Relaxed structures from a DFT study of Te on O's site in In2O3 (Ia-3)

They can include metastable forms and reference structures, such as a clean host or a free molecule. Learned potentials proposed many of the starting structures, and made any amorphous part.

A periodic cell (In64O95Te, charge +4), relaxed in HSE06:
160
Lattice="0 -10.157 -10.157 0 -10.157 10.157 -10.157 0 10.157" pbc="T T T"
In -2.202 -10.185 -7.606
O -0.958 -11.567 -6.449
O -1.417 -8.815 -6.085
In -0.003 -15.214 -5.089
In -2.53 -12.348 -5.063
In -5.03 -10.149 -5.106
O -1.404 -13.871 -4.102
O -3.645 -8.813 -4.105
O -4.085 -11.564 -3.735
O -1.324 -11.116 -3.66
O -0.98 -6.502 -3.739
In -2.218 -15.177 -2.557
In -2.226 -5.089 -2.557
In -2.85 -10.14 -2.532
In -0.142 -17.718 -2.305
In -5.024 -12.704 -2.21
O -3.722 -14.248 -1.404
O -6.407 -11.111 -1.422
O -1.323 -9.146 -1.394
O -0.948 -13.827 -1.331
O -4.086 -8.727 -1.34
O -0.977 -3.409 -1.305
O -1.445 -16.572 -0.98
O -3.638 -11.493 -0.965
O -1.422 -6.334 -0.983
In -5.082 -15.219 0.006
In -0.028 -15.239 0.026
In -2.526 -13.024 0.023
In -7.561 -12.389 -0.038
In -5.033 -10.153 -0.001
In -2.511 -7.94 0.005
In -5.103 -5.106 -0.002
In -2.686 -3.031 0.096
Te -9.507 -9.47 0.399
O -6.493 -8.812 0.921
O -3.674 -16.57 0.964
O -1.402 -11.487 1.017
O -3.656 -6.424 0.96
O -1.488 -1.437 0.97
O -4.119 -13.801 1.343
O -6.103 -11.566 1.341
O -0.822 -18.907 1.393
O -1.355 -14.257 1.438
O -8.829 -10.939 1.441
O -3.724 -9.184 1.433
O -0.96 -8.721 1.381
O -1.373 -4.162 1.419
O -4.183 -3.721 1.382
O -6.403 -6.036 1.478
In -0.006 -12.681 2.216
In -5.035 -7.619 2.198
In -0.08 -2.602 2.218
In -2.899 -15.227 2.539
In -2.194 -10.15 2.567
In -7.172 -10.13 2.609
In -2.899 -5.113 2.569
In -5.094 -12.716 2.878
In -5.076 -2.532 2.9
In -10.13 -7.552 3.011
O -3.751 -11.139 3.649
O -6.402 -4.117 3.64
O -3.721 -0.977 3.645
O -4.108 -16.66 3.727
O -1.362 -16.204 3.663
O -6.438 -14.267 3.671
O -9.192 -13.815 3.737
O -8.79 -9.181 3.652
O -6.032 -8.708 3.729
O -4.114 -6.492 3.739
O -1.337 -6.056 3.654
O -1.002 -11.586 3.838
O -3.679 -13.911 4.11
O -6.504 -11.517 4.11
O -8.704 -6.407 4.129
O -3.643 -3.727 4.11
O -1.412 -8.824 4.173
In -0.012 -15.274 5.048
In -5.11 -10.166 5.042
In -7.568 -2.935 5.002
In -2.556 -17.439 5.077
In -5.095 -15.257 5.074
In -7.62 -13.059 5.105
In -2.58 -12.396 5.068
In -10.138 -10.16 5.088
In -0.03 -10.154 5.127
In -7.614 -7.959 5.102
In -2.56 -7.246 5.051
In -5.065 -5.062 5.084
O -1.435 -13.921 6.037
O -3.733 -8.769 5.963
O -6.499 -6.408 6.036
O -6.494 -16.611 6.077
O -8.726 -11.516 6.062
O -6.056 -13.843 6.423
O -4.117 -11.596 6.388
O -9.182 -8.733 6.423
O -1.008 -6.464 6.371
O -8.758 -4.208 6.413
O -6.043 -3.641 6.42
O -6.402 -19.368 6.455
O -3.75 -16.209 6.5
O -8.822 -14.308 6.546
O -6.427 -9.201 6.489
O -3.738 -6.039 6.506
O -1.284 -11.147 6.801
In -5.135 -7.575 7.245
In -5.06 -17.787 7.285
In -10.139 -12.685 7.298
In -3.088 -10.061 7.473
In -7.288 -15.284 7.621
In -7.946 -10.157 7.633
In -7.245 -5.086 7.619
In -5.093 -12.73 7.938
In -10.14 -7.596 7.961
O -1.493 -9.088 8.625
O -3.758 -14.272 8.734
O -6.353 -11.161 8.728
O -8.822 -5.997 8.746
O -9.067 -1.533 8.653
O -6.063 -16.675 8.832
O -8.819 -16.471 8.768
O -9.157 -11.554 8.834
O -4.214 -8.736 8.775
O -6.056 -6.483 8.82
In -0.966 -11.15 9.099
O -6.523 -13.93 9.182
O -3.459 -11.458 9.159
O -8.716 -8.789 9.192
O -6.474 -3.732 9.165
In -2.668 -7.909 10.052
In -7.608 -12.36 10.166
In -5.068 -10.172 10.167
In -10.134 -10.134 10.183
In -7.611 -7.26 10.17
In -10.148 -5.046 10.155
In -7.549 -17.328 10.275
O -8.743 -13.898 11.111
O -6.466 -8.812 11.138
O -8.774 -3.616 11.144
O -9.214 -16.619 11.546
O -6.019 -11.58 11.49
O -3.633 -9.168 11.52
O -9.182 -6.451 11.515
O -8.799 -11.123 11.612
O -6.429 -6.029 11.579
In -5.084 -7.604 12.349
In -7.97 -15.2 12.703
In -7.267 -10.152 12.715
In -7.961 -5.078 12.713
In -10.142 -7.609 13.062
O -9.204 -13.82 13.881
O -8.809 -9.186 13.913
O -6.031 -8.736 13.881
O -6.475 -11.495 14.264
O -8.735 -6.43 14.298
In -7.585 -7.961 15.233
O -8.758 -11.582 16.063
O -9.153 -8.855 16.824
In -10.049 -12.887 17.251
In -7.829 -10.401 17.54

A periodic cell (In64O95Te, charge +2), relaxed in HSE06:
160
Lattice="0 -10.157 -10.157 0 -10.157 10.157 -10.157 0 10.157" pbc="T T T"
In -2.191 -10.172 -7.66
O -0.986 -11.575 -6.488
O -1.43 -8.81 -6.138
In -2.529 -12.352 -5.093
In -5.029 -10.154 -5.109
In -0.009 -5.106 -5.097
O -1.418 -13.886 -4.109
O -3.635 -8.816 -4.117
O -4.093 -11.576 -3.746
O -1.334 -11.117 -3.694
O -0.982 -6.511 -3.741
In -2.21 -15.192 -2.549
In -2.854 -10.154 -2.547
In -2.21 -5.101 -2.543
In -0.059 -17.714 -2.189
In -5.045 -12.7 -2.197
O -3.735 -14.254 -1.41
O -6.413 -11.125 -1.405
O -1.33 -9.182 -1.398
O -4.078 -8.725 -1.355
O -0.972 -13.788 -1.337
O -0.977 -3.591 -1.334
O -1.446 -16.527 -0.979
O -3.628 -11.49 -0.986
O -1.428 -6.407 -0.978
In -0.022 -15.185 0.018
In -2.542 -13.022 0.021
In -5.029 -10.14 -0.006
In -2.519 -7.96 0.016
In -5.069 -5.075 0.001
In -0.004 -5.116 0.005
In -2.626 -2.988 0.037
In -7.569 -12.41 0.082
Te -9.427 -9.093 0.413
O -6.47 -8.778 0.881
O -1.474 -1.38 0.891
O -3.694 -16.566 0.964
O -1.419 -11.491 1.028
O -3.65 -6.416 0.968
O -0.978 -18.627 1.248
O -4.115 -13.819 1.343
O -5.943 -11.537 1.329
O -1.359 -14.239 1.445
O -3.711 -9.168 1.438
O -0.969 -8.746 1.391
O -1.361 -4.126 1.425
O -4.138 -3.683 1.363
O -6.395 -5.997 1.466
O -8.616 -11.458 1.646
In -0.011 -12.668 2.229
In -5.057 -7.622 2.19
In -2.901 -15.232 2.53
In -7.259 -10.177 2.545
In -2.196 -10.15 2.578
In -2.881 -5.102 2.562
In -5.086 -12.706 2.877
In -5.071 -2.532 2.886
In -10.144 -7.528 2.98
O -3.722 -0.97 3.623
O -4.111 -16.666 3.723
O -1.369 -16.184 3.677
O -6.435 -14.283 3.651
O -9.2 -13.871 3.748
O -3.73 -11.137 3.664
O -8.825 -9.167 3.663
O -6.075 -8.738 3.689
O -4.113 -6.503 3.739
O -1.342 -6.076 3.667
O -6.402 -4.108 3.652
O -0.995 -11.584 3.857
O -3.679 -13.911 4.103
O -6.487 -11.524 4.111
O -8.714 -6.399 4.137
O -3.652 -3.735 4.106
O -1.41 -8.837 4.194
In -10.152 -10.169 5.044
In -5.12 -10.161 5.021
In -7.572 -2.926 5.032
In -2.554 -17.436 5.065
In -5.098 -15.253 5.065
In -7.631 -13.056 5.059
In -2.58 -12.401 5.071
In -7.627 -7.97 5.081
In -2.549 -7.26 5.081
In -5.066 -5.076 5.084
In -0.031 -10.163 5.175
O -1.436 -13.917 6.026
O -8.741 -11.514 6.032
O -3.739 -8.79 5.976
O -6.503 -6.418 6.033
O -6.493 -16.605 6.072
O -6.051 -13.825 6.412
O -4.114 -11.604 6.379
O -9.204 -8.747 6.412
O -0.968 -6.502 6.415
O -8.769 -4.199 6.436
O -6.044 -3.657 6.43
O -6.388 -19.372 6.473
O -3.742 -16.207 6.489
O -8.818 -14.275 6.515
O -6.442 -9.203 6.473
O -3.732 -6.05 6.506
O -1.258 -11.148 6.856
In -5.14 -7.591 7.244
In -5.054 -17.777 7.278
In -10.151 -12.687 7.272
In -3.103 -10.104 7.51
In -7.271 -15.227 7.605
In -7.971 -10.165 7.608
In -7.258 -5.09 7.634
In -5.096 -12.713 7.951
In -10.149 -7.627 7.954
O -1.575 -9.066 8.572
O -3.747 -14.277 8.723
O -6.408 -11.144 8.719
O -8.823 -6.058 8.725
O -9.063 -1.578 8.682
O -6.027 -16.632 8.81
O -8.796 -16.248 8.756
O -9.185 -11.566 8.819
O -4.245 -8.734 8.789
O -6.062 -6.485 8.816
O -6.504 -13.9 9.191
O -3.612 -11.493 9.165
In -0.746 -10.901 9.195
O -8.724 -8.821 9.183
O -6.483 -3.721 9.183
In -2.666 -7.887 10.058
In -7.532 -17.244 10.22
In -7.622 -12.34 10.156
In -5.097 -10.177 10.167
In -10.149 -10.147 10.179
In -7.621 -7.288 10.163
In -5.099 -5.064 10.164
O -8.745 -13.845 11.127
O -6.492 -8.829 11.147
O -8.741 -3.851 11.092
O -6.051 -11.585 11.501
O -3.678 -9.179 11.527
O -9.191 -6.56 11.518
O -9.217 -16.512 11.576
O -8.819 -11.103 11.613
O -6.429 -6.065 11.576
In -5.09 -7.62 12.349
In -10.139 -2.602 12.353
In -7.967 -15.173 12.712
In -7.28 -10.159 12.727
In -7.973 -5.121 12.7
In -10.143 -7.647 13.081
O -9.199 -13.801 13.898
O -8.813 -9.217 13.936
O -6.041 -8.74 13.891
O -6.475 -11.501 14.271
O -8.734 -6.462 14.304
In -10.156 -5.088 15.243
In -7.594 -7.978 15.26
O -8.749 -11.581 16.109
O -9.135 -8.844 16.823
In -10.081 -12.891 17.314
In -7.834 -10.386 17.595

A periodic cell (In64O95Te, charge +3, net moment 1 μB), relaxed in HSE06:
160
Lattice="0 -10.157 -10.157 0 -10.157 10.157 -10.157 0 10.157" pbc="T T T"
In -2.184 -10.141 -7.642
O -0.951 -11.551 -6.459
O -1.431 -8.824 -6.055
In -2.353 -12.348 -5.1
In -0.033 -5.128 -5.085
O -1.378 -13.897 -4.094
O -3.616 -8.805 -4.077
O -4.194 -11.668 -3.938
O -1.353 -11.113 -3.658
O -0.977 -6.525 -3.739
In -2.188 -5.1 -2.565
In -2.204 -15.241 -2.548
In -2.843 -10.121 -2.529
In -5.077 -12.695 -2.207
O -3.741 -14.256 -1.453
O -6.408 -11.131 -1.454
O -0.967 -13.817 -1.351
O -1.318 -9.174 -1.413
O -0.931 -3.694 -1.369
O -4.09 -8.716 -1.346
O -3.636 -11.488 -1.063
O -1.422 -16.572 -0.982
O -1.427 -6.422 -0.972
In -5.051 -5.169 -0.101
In -2.423 -2.845 -0.126
In -0.023 -15.257 -0.002
In -2.532 -13.035 -0.031
In -7.617 -12.357 -0.022
In -5.079 -10.147 -0.029
In -2.524 -7.952 0.006
In -0.001 -5.106 0.012
O -1.371 -11.494 0.944
O -3.654 -16.567 0.954
O -6.493 -8.803 0.96
O -3.64 -6.366 0.982
O -1.41 -1.336 0.953
O -4.079 -3.557 1.186
O -0.955 -18.891 1.335
O -4.114 -13.802 1.301
O -6.04 -11.572 1.302
O -0.955 -8.741 1.349
O -1.361 -14.26 1.401
O -8.803 -11.134 1.403
O -3.723 -9.171 1.393
O -6.391 -6.014 1.408
O -1.389 -4.096 1.402
In -0.024 -12.713 2.174
In -5.085 -7.633 2.173
In -2.888 -15.228 2.521
In -7.271 -10.161 2.52
In -2.196 -10.157 2.53
In -2.852 -5.098 2.566
In -5.08 -12.694 2.85
In -10.152 -7.624 2.875
In -0.038 -7.582 2.888
O -1.349 -16.219 3.632
O -6.421 -14.262 3.637
O -3.729 -11.135 3.627
O -8.816 -9.199 3.645
O -4.105 -16.666 3.732
O -9.197 -13.802 3.723
O -0.952 -11.571 3.713
O -6.056 -8.722 3.737
O -4.085 -6.551 3.712
O -1.341 -6.047 3.676
O -3.776 -0.94 3.678
O -6.511 -4.224 3.872
O -3.66 -13.897 4.077
O -6.5 -11.498 4.076
O -1.45 -8.815 4.103
O -8.74 -6.442 4.111
O -3.532 -3.849 4.212
In -5.135 -2.59 4.485
In -2.543 -12.368 5.049
In -5.064 -20.082 5.058
In -2.529 -17.418 5.055
In -10.139 -15.234 5.083
In -5.077 -15.223 5.06
In -7.615 -13.029 5.056
In -5.075 -10.169 5.051
In -10.14 -10.134 5.074
In -0.05 -10.137 5.097
In -7.642 -8.001 5.072
In -2.522 -7.298 5.106
In -5.148 -5.36 5.086
In -7.869 -2.921 5.08
O -1.419 -13.901 6.036
O -3.673 -8.825 6.044
O -6.491 -16.554 6.05
O -8.744 -11.499 6.05
O -6.571 -6.481 6.132
O -5.998 -3.579 6.313
O -6.053 -13.807 6.414
O -4.11 -11.583 6.39
O -9.185 -8.743 6.433
O -0.974 -6.495 6.424
O -6.421 -19.291 6.508
O -3.737 -16.208 6.483
O -8.8 -14.254 6.492
O -1.361 -11.144 6.48
O -6.415 -9.227 6.509
O -3.758 -6.102 6.517
O -8.841 -4.145 6.525
In -5.065 -17.745 7.283
In -10.149 -12.713 7.264
In -0.028 -12.688 7.281
In -5.099 -7.663 7.3
In -7.283 -15.241 7.59
In -7.958 -10.156 7.613
In -2.859 -10.144 7.573
In -7.308 -5.102 7.645
In -5.056 -12.7 7.924
In -10.155 -17.769 7.967
In -10.151 -7.619 7.964
O -8.811 -16.198 8.733
O -3.715 -14.271 8.714
O -1.335 -9.183 8.726
O -6.071 -16.678 8.798
O -9.233 -11.559 8.786
O -6.439 -11.153 8.824
O -4.066 -8.71 8.802
O -6.056 -6.526 8.834
O -8.823 -6.077 8.753
O -9.184 -1.422 8.805
O -3.625 -11.495 9.118
O -6.509 -3.748 9.126
O -8.725 -18.968 9.178
O -6.469 -13.905 9.179
O -8.711 -8.83 9.2
In -7.768 -12.451 9.996
In -10.137 -20.302 10.146
In -5.013 -10.075 10.064
In -5.074 -5.081 10.136
In -7.632 -17.43 10.158
In -10.139 -10.131 10.165
In -2.501 -7.941 10.161
In -7.618 -7.292 10.169
O -8.769 -13.91 11.116
O -8.738 -3.749 11.108
O -6.486 -8.922 11.156
O -9.174 -16.657 11.501
O -9.184 -6.511 11.51
O -8.634 -11.175 11.554
O -3.72 -9.155 11.573
O -6.427 -6.085 11.563
Te -5.307 -12.345 11.874
In -5.058 -7.592 12.334
In -10.136 -2.54 12.322
In -7.954 -15.258 12.696
In -7.956 -5.076 12.691
In -7.406 -9.993 12.779
O -9.255 -13.865 13.851
O -8.894 -9.119 13.857
O -6.106 -8.641 13.888
O -6.677 -11.361 14.337
O -8.742 -6.395 14.266
In -7.669 -7.894 15.294
O -8.798 -11.496 16.219
O -9.195 -8.738 16.589
In -7.96 -10.154 17.772

A periodic cell (In64O95Te, charge +1, net moment 1 μB), relaxed in HSE06:
160
Lattice="0 -10.157 -10.157 0 -10.157 10.157 -10.157 0 10.157" pbc="T T T"
In -2.206 -10.159 -7.613
O -0.954 -11.57 -6.425
O -1.419 -8.81 -6.05
In -0.01 -5.091 -5.082
In -2.435 -12.308 -5.004
O -1.396 -13.896 -4.09
O -3.621 -8.783 -4.049
O -4.111 -11.588 -3.715
O -0.97 -6.501 -3.735
O -1.315 -11.098 -3.626
In -2.199 -5.08 -2.557
In -2.189 -15.239 -2.532
In -2.872 -10.159 -2.498
In -5.074 -12.703 -2.172
In -0.004 -7.612 -2.192
O -3.727 -14.272 -1.422
O -6.425 -11.136 -1.422
O -1.334 -9.175 -1.404
O -0.956 -13.82 -1.341
O -4.103 -8.737 -1.326
O -0.974 -3.672 -1.35
O -1.42 -16.582 -0.976
O -3.651 -11.502 -0.953
O -1.434 -6.417 -0.973
In -2.505 -2.856 -0.075
In -0.028 -15.273 0.007
In -2.53 -13.045 0.001
In -7.623 -12.358 0.004
In -5.084 -10.154 0.004
In -2.537 -7.964 0.007
In -0.009 -5.091 0.01
In 0.001 -0.003 0.005
O -3.65 -16.577 0.971
O -1.387 -11.499 0.963
O -6.501 -8.801 0.971
O -3.661 -6.431 0.969
O -1.438 -1.344 0.973
O -4.029 -3.739 1.225
O -4.114 -13.816 1.328
O -6.056 -11.571 1.329
O -0.957 -18.901 1.351
O -1.359 -14.266 1.424
O -8.82 -11.136 1.425
O -3.733 -9.184 1.423
O -0.965 -8.733 1.353
O -6.416 -6.012 1.407
O -1.346 -4.11 1.422
In -0.005 -12.705 2.193
In -5.083 -7.612 2.185
In -0.003 -2.546 2.189
In -2.888 -15.237 2.535
In -7.278 -10.154 2.526
In -2.194 -10.16 2.532
In -2.87 -5.1 2.536
In -5.082 -12.696 2.859
In -10.153 -7.617 2.885
In -0.009 -7.61 2.89
O -6.421 -14.265 3.618
O -3.731 -11.138 3.623
O -4.103 -16.672 3.736
O -1.342 -16.206 3.652
O -9.192 -13.822 3.726
O -0.96 -11.578 3.723
O -8.809 -9.181 3.651
O -6.051 -8.72 3.727
O -4.103 -6.501 3.735
O -1.345 -6.053 3.66
In -5.061 -2.55 3.718
O -6.462 -4.19 3.845
O -3.674 -0.886 3.851
O -3.656 -13.899 4.085
O -6.503 -11.493 4.079
O -1.419 -8.818 4.107
O -8.733 -6.417 4.107
O -3.551 -3.811 4.249
In -7.616 -13.034 5.045
In -5.077 -10.159 5.043
In -2.528 -17.423 5.075
In -5.076 -15.229 5.052
In -2.543 -12.363 5.05
In -0.01 -10.16 5.082
In -10.144 -10.141 5.067
In -7.623 -7.965 5.065
In -2.525 -7.284 5.081
In -5.065 -20.197 5.178
In -5.093 -5.201 5.156
In -7.713 -2.921 5.173
O -6.486 -16.576 6.029
O -1.421 -13.892 6.038
O -8.738 -11.502 6.03
O -3.662 -8.817 6.022
O -6.538 -6.45 6.101
O -6.05 -13.806 6.353
O -4.111 -11.574 6.359
O -9.189 -8.724 6.417
O -0.97 -6.499 6.42
O -6.035 -3.663 6.442
O -3.736 -16.196 6.486
O -8.814 -14.266 6.476
O -1.345 -11.136 6.47
O -6.415 -9.19 6.478
O -3.727 -6.089 6.528
O -8.843 -4.136 6.545
O -6.429 -19.291 6.551
In -10.156 -12.716 7.247
In -5.054 -17.75 7.295
In -0.03 -12.691 7.29
In -5.095 -7.629 7.263
In -7.294 -15.275 7.553
In -7.971 -10.137 7.578
In -2.844 -10.138 7.552
In -7.282 -5.085 7.661
In -5.086 -12.687 7.886
In -10.151 -17.782 7.957
O -8.821 -16.222 8.724
O -3.757 -14.248 8.676
O -6.449 -11.123 8.685
O -1.329 -9.183 8.729
O -6.064 -16.69 8.806
O -9.262 -11.543 8.759
O -4.041 -8.659 8.766
O -6.052 -6.525 8.832
O -8.821 -6.061 8.756
O -9.198 -1.431 8.829
O -6.555 -13.948 9.044
O -3.604 -11.468 9.059
O -8.735 -18.98 9.191
O -8.727 -8.819 9.183
O -6.498 -3.749 9.203
In -7.833 -12.487 9.934
In -5.033 -10.002 9.982
In -5.074 -15.288 10.07
In -7.631 -17.432 10.158
In -10.148 -10.128 10.174
In -2.495 -7.947 10.176
In -7.624 -7.286 10.169
In -5.072 -5.093 10.16
O -8.803 -13.931 11.11
O -6.492 -8.871 11.129
O -8.741 -3.746 11.121
Te -5.569 -12.236 11.42
O -9.179 -16.665 11.507
O -8.742 -11.153 11.543
O -9.187 -6.512 11.507
O -3.715 -9.161 11.56
O -6.421 -6.09 11.582
In -5.064 -7.626 12.356
In -7.947 -15.229 12.701
In -7.96 -5.084 12.686
In -7.318 -10.117 12.755
O -8.832 -9.177 13.826
O -9.183 -13.818 13.888
O -6.061 -8.727 13.905
O -8.738 -6.425 14.266
O -6.59 -11.414 14.486
In -10.153 -5.083 15.228
In -7.633 -7.945 15.259
O -8.781 -11.506 16.247
O -9.186 -8.743 16.576
In -7.967 -10.161 17.792

A periodic cell (In64O95Te), relaxed in HSE06:
160
Lattice="0 -10.157 -10.157 0 -10.157 10.157 -10.157 0 10.157" pbc="T T T"
In -2.194 -10.135 -7.622
In -0.002 -7.618 -7.268
O -0.958 -11.496 -6.378
O -1.427 -8.794 -6.047
In -2.551 -12.358 -5.088
In -0.004 -5.086 -5.075
In -0.013 -10.127 -5.038
O -1.426 -13.886 -4.134
O -3.659 -8.812 -4.113
O -0.972 -6.513 -3.752
O -4.112 -11.57 -3.744
O -1.352 -11.133 -3.646
In 0.001 -12.698 -2.888
In -2.188 -15.237 -2.534
In -2.889 -10.156 -2.544
In -2.195 -5.082 -2.545
In -5.057 -12.692 -2.201
In -0.028 -7.673 -2.221
O -3.724 -14.261 -1.431
O -0.969 -13.81 -1.351
O -6.405 -11.115 -1.445
O -1.351 -9.209 -1.413
O -4.104 -8.732 -1.35
O -0.926 -3.667 -1.394
O -3.648 -11.504 -0.982
O -1.398 -6.448 -1.021
O -1.423 -16.569 -0.947
In -5.055 -15.235 0.002
In -0.004 -15.23 0.005
In -2.528 -13.037 -0.005
In -7.566 -12.328 -0.041
In -5.06 -10.165 -0.016
In -0.004 -10.157 0.009
In -2.539 -7.946 0.003
In -2.549 -2.829 -0.048
O -6.522 -8.842 0.941
O -3.81 -6.498 0.935
O -3.637 -16.575 0.979
O -1.425 -11.495 0.973
O -1.38 -1.27 0.961
O -0.966 -18.864 1.338
O -4.087 -13.809 1.334
O -6.022 -11.575 1.34
O -0.983 -8.717 1.343
O -1.338 -14.256 1.416
O -8.736 -11.026 1.367
O -3.736 -9.215 1.415
O -6.46 -6.075 1.43
O -4.363 -3.682 1.358
Te -1.262 -4.361 1.803
In -0.004 -12.699 2.197
In -5.149 -7.71 2.162
In -9.913 -12.417 2.332
In -2.869 -15.232 2.537
In -2.196 -10.167 2.544
In -7.234 -10.155 2.557
In -3.489 -5.177 2.654
In -5.063 -12.709 2.878
In -0.013 -7.59 2.868
In -5.164 -2.502 2.916
O -6.375 -14.277 3.647
O -4.094 -16.661 3.739
O -1.337 -16.198 3.652
O -0.968 -11.599 3.737
O -3.738 -11.136 3.666
O -8.818 -9.208 3.661
O -6.067 -8.775 3.745
O -6.466 -4.133 3.695
O -3.733 -0.983 3.651
O -9.071 -13.744 3.772
O -4.292 -6.625 3.837
O -1.368 -6.187 3.813
O -3.64 -13.899 4.103
O -6.489 -11.514 4.111
O -1.445 -8.876 4.116
O -8.737 -6.439 4.119
O -3.82 -3.72 4.216
In -5.08 -20.304 5.074
In -2.541 -17.422 5.075
In -5.068 -15.242 5.069
In -7.578 -13.043 5.113
In -2.534 -12.36 5.074
In -5.077 -10.181 5.091
In -0.008 -10.151 5.067
In -7.626 -7.978 5.083
In -2.525 -7.324 5.143
In -0.005 -5.081 5.068
In -7.652 -2.884 5.075
In -5.154 -5.088 5.191
O -6.502 -16.58 6.036
O -1.426 -13.9 6.04
O -8.728 -11.501 6.066
O -3.67 -8.835 6.071
O -6.531 -6.447 6.092
O -6.041 -13.83 6.42
O -4.107 -11.592 6.432
O -9.181 -8.746 6.425
O -6.084 -3.627 6.443
O -6.426 -19.337 6.488
O -3.741 -16.206 6.507
O -8.83 -14.276 6.504
O -1.349 -11.129 6.5
O -6.424 -9.2 6.502
O -0.964 -6.483 6.481
O -3.746 -6.072 6.528
O -8.817 -4.108 6.507
In -5.083 -17.779 7.265
In -5.084 -7.643 7.295
In -7.299 -15.251 7.597
In -7.958 -10.177 7.629
In -2.882 -10.161 7.618
In -7.246 -5.066 7.614
In -10.153 -17.761 7.968
In -5.095 -12.702 7.957
O -8.745 -6.144 8.619
O -8.821 -16.2 8.749
O -3.74 -14.253 8.738
O -6.412 -11.134 8.742
O -1.353 -9.166 8.714
O -6.085 -16.673 8.791
O -9.188 -11.589 8.824
O -4.108 -8.751 8.828
O -6.023 -6.503 8.825
O -9.17 -1.405 8.799
O -6.541 -13.891 9.147
O -8.739 -18.96 9.168
O -3.663 -11.495 9.187
O -8.733 -8.838 9.181
O -6.465 -3.739 9.167
In -9.933 -5.111 9.931
In -5.152 -15.246 10.105
In -0.01 -10.125 10.117
In -7.562 -7.323 10.145
In -7.645 -17.43 10.161
In -7.626 -12.352 10.163
In -5.078 -10.159 10.171
In -2.535 -7.952 10.161
O -8.733 -13.889 11.136
O -6.477 -8.823 11.134
O -8.611 -3.709 11.089
O -9.079 -6.552 11.448
O -9.201 -16.653 11.507
O -6.083 -11.544 11.508
O -8.828 -11.122 11.587
O -3.734 -9.181 11.584
O -6.371 -6.051 11.575
In -5.064 -7.611 12.359
In -7.979 -15.245 12.704
In -7.297 -10.131 12.694
In -7.919 -5.066 12.667
O -8.827 -9.155 13.805
O -9.205 -13.824 13.895
O -6.051 -8.731 13.889
O -8.723 -6.383 14.231
O -6.535 -11.481 14.278
In -7.628 -7.944 15.219
O -8.746 -11.489 16.192
O -9.187 -8.724 16.567
In -10.153 -12.679 17.406
In -7.962 -10.145 17.756
